First-principles data

According to r²SCAN+U+rVV10, CuFe₂Cl₆ [Cc, monoclinic] has a Weiss temperature θW of -61 K. At the r²SCAN+U+rVV10 level, C₈H₁₈N₂O₁₂Se₂V₂ [P-1, triclinic] shows a Weiss temperature θW of -5.8 K. At the r²SCAN+rVV10 level, OsCl₄ [Cmmm, orthorhombic] shows a Weiss temperature θW of -69 K. According to r²SCAN+U, Co₃TeO₆ [R3, rhombohedral] has a Weiss temperature θW of -34 K. According to r2SCAN, Cr3Si [Pm-3n] (remark: With all its spins parallel, the crystal lies 8.0 meV per spin above this order in r2SCAN, which is far less than in the model. So its spins don't follow the model, and none of these values can be relied on) has a Weiss temperature θW of -1380 K. At the r²SCAN+U+rVV10 level, TlBiVI₆ [P312, trigonal] shows a Weiss temperature θW of -4.0 K. At the r2SCAN level, Y₈Ru [P-62m, hexagonal] shows a Weiss temperature θW of -15 K. At the r²SCAN+U level, RbCrMo₂O₈ [P-3m1, trigonal] shows a Weiss temperature θW of -12 K.